DFT results

Compound & Case & Functional & Remark & Result \\
\hline
gaseous CuCl(PF3) & name: chloro(trifluorophosphine)copper & r²SCAN-D4//ωB97X-D3(BJ) & not checked against measurements; the double hybrid and the other functionals disagree & adiabatic ionization energy (AIE) 9.74 eV \\
gaseous CF3C(O)CHC(CF2)OH & - & ωB97M-V//ωB97X-D3(BJ) & not checked against measurements & adiabatic ionization energy (AIE) 8.53 eV \\
gaseous Ni(MeCp)(allyl) & name: (allyl)(methylcyclopentadienyl)nickel & r²SCAN-D4//ωB97X-D3(BJ) & not checked against measurements & AIE (cation rearranges) 7.17 eV; adiabatic electron affinity 0.15 eV \\
gaseous RuCl2(CO)2 & name: dicarbonyldichlororuthenium & r²SCAN-D4//ωB97X-D3(BJ) & not checked against measurements; a ground state's spin is unsure & adiabatic ionization energy (AIE) 9.31 eV \\
gaseous Hf(SMe)3 & name: tris(methanethiolato)hafnium & ωB97M-V//ωB97X-D3(BJ) & not checked against measurements & AIE (cation rearranges) 6.16 eV \\
gaseous Ga(NiPr2) & name: (diisopropylamido)gallium & ωB97M-V//ωB97X-D3(BJ) & not checked against measurements & adiabatic ionization energy (AIE) 7.10 eV \\
gaseous AsCl2(NEtMe) & name: dichloro(ethylmethylamino)arsine & ωB97M-V//ωB97X-D3(BJ) & not checked against measurements; the ion is at best metastable & adiabatic ionization energy (AIE) 8.32 eV \\
gaseous Co(NMe2)2 & name: bis(dimethylamido)cobalt & r²SCAN-D4//ωB97X-D3(BJ) & not checked against measurements; a ground state's spin is unsure & adiabatic ionization energy (AIE) 6.33 eV \\
gaseous LaCl2 & name: lanthanum dichloride & CCSD(T)//ωB97X-D3(BJ) & not checked against measurements & adiabatic ionization energy (AIE) 5.94 eV; VEA 1.40 eV; adiabatic electron affinity 1.46 eV; anion vertical detachment energy 1.52 eV \\
gaseous C7H9 (SMILES CC1=CC=[C]CC1) & - & ωB97M-V//ωB97X-D3(BJ) & not checked against measurements; a ground state's spin is unsure & adiabatic ionization energy (AIE) 7.34 eV \\
gaseous Ti(OH) & name: hydroxotitanium & PBE0-D3(BJ)//ωB97X-D3(BJ) & not checked against measurements; a ground state's spin is unsure; an electronic state is unsure & adiabatic ionization energy (AIE) 6.44 eV \\
gaseous TiCl3(OEt) & name: trichloro(ethoxo)titanium & B2GP-PLYP-D3(BJ)//ωB97X-D3(BJ) & not checked against measurements; the ion is at best metastable & adiabatic ionization energy (AIE) 10.46 eV \\
gaseous CF2CFCF2CF2 & - & ωB97M-V//ωB97X-D3(BJ) & not checked against measurements & adiabatic ionization energy (AIE) 8.59 eV \\
gaseous AlMe2(NSi2H6) & name: (disilylamido)dimethylaluminium & PBE0-D3(BJ)//ωB97X-D3(BJ) & not checked against measurements & adiabatic ionization energy (AIE) 8.61 eV; adiabatic electron affinity 0.33 eV; anion vertical detachment energy 1.26 eV \\
gaseous RuMeCl2 & name: dichloro(methyl)ruthenium & ωB97M-V//ωB97X-D3(BJ) & not checked against measurements; a ground state's spin is unsure & adiabatic ionization energy (AIE) 9.22 eV \\
gaseous CHCl2I & name: dichloroiodomethane & r²SCAN-D4//ωB97X-D3(BJ) & - & adiabatic ionization energy (AIE) 9.55 eV \\
gaseous BMe2(NHtBu) & name: (tert-butylamino)dimethylborane & ωB97M-V//ωB97X-D3(BJ) & not checked against measurements & adiabatic ionization energy (AIE) 8.59 eV \\
gaseous MnO(OH)2 & name: dihydroxooxomanganese & r²SCAN-D4//ωB97X-D3(BJ) & not checked against measurements; a ground state's spin is unsure & adiabatic ionization energy (AIE) 9.34 eV \\
gaseous Nb(NtBu)H2 & name: (tert-butylimido)dihydridoniobium & B2GP-PLYP-D3(BJ)//ωB97X-D3(BJ) & not checked against measurements; a ground state's spin is unsure & AIE (cation rearranges) 7.19 eV \\
gaseous BMe2(NHMe) & name: dimethyl(methylamino)borane & r²SCAN-D4//ωB97X-D3(BJ) & not checked against measurements & adiabatic ionization energy (AIE) 8.66 eV \\
gaseous C2F3I & name: trifluoroiodoethylene & r²SCAN-D4//ωB97X-D3(BJ) & - & adiabatic ionization energy (AIE) 8.91 eV \\
gaseous PtMe & name: methylplatinum & B2GP-PLYP-D3(BJ)//ωB97X-D3(BJ) & not checked against measurements; lacks the spin-orbit correction & adiabatic ionization energy (AIE) 8.84 eV \\
gaseous butyrolactone & name: γ-butyrolactone & r²SCAN-D4//ωB97X-D3(BJ) & - & adiabatic ionization energy (AIE) 9.66 eV \\
gaseous CuCl(PH3) & name: chloro(phosphine)copper & ωB97M-V//ωB97X-D3(BJ) & not checked against measurements; the double hybrid and the other functionals disagree & adiabatic ionization energy (AIE) 9.25 eV \\
gaseous WO2Me2 & name: dimethyldioxotungsten & B2GP-PLYP-D3(BJ)//ωB97X-D3(BJ) & not checked against measurements & adiabatic ionization energy (AIE) 10.32 eV; VEA 0.50 eV; adiabatic electron affinity 1.04 eV; anion vertical detachment energy 1.66 eV \\
gaseous Si(iPr)F & name: fluoro(isopropyl)silicon & ωB97M-V//ωB97X-D3(BJ) & not checked against measurements & adiabatic ionization energy (AIE) 8.24 eV \\
gaseous MoF4(OH) & name: tetrafluoro(hydroxo)molybdenum & PBE0-D3(BJ)//ωB97X-D3(BJ) & not checked against measurements; a structure keeps a stray imaginary mode & adiabatic ionization energy (AIE) 9.51 eV \\
gaseous SiFCl2 & name: dichlorofluorosilyl radical & PBE0-D3(BJ)//ωB97X-D3(BJ) & - & adiabatic ionization energy (AIE) 8.26 eV \\
gaseous CrO2 & name: chromium dioxide & ωB97M-V//ωB97X-D3(BJ) & unsure, as CCSD(T) disagrees; the double hybrid and the other functionals disagree & adiabatic ionization energy (AIE) 9.87 eV \\
gaseous ReO2H & name: hydridodioxorhenium & r²SCAN-D4//ωB97X-D3(BJ) & not checked against measurements; a ground state's spin is unsure & adiabatic ionization energy (AIE) 9.26 eV; VEA 2.31 eV; adiabatic electron affinity 2.39 eV \\
gaseous GeS2 & name: germanium disulfide & CCSD(T)//ωB97X-D3(BJ) & not checked against measurements & adiabatic ionization energy (AIE) 9.99 eV; VEA 0.62 eV; adiabatic electron affinity 1.96 eV; anion vertical detachment energy 2.76 eV \\
gaseous Ga(iPr)3 & name: triisopropylgallium & B2GP-PLYP-D3(BJ)//ωB97X-D3(BJ) & not checked against measurements & adiabatic ionization energy (AIE) 7.41 eV; adiabatic electron affinity 0.11 eV; anion vertical detachment energy 0.80 eV \\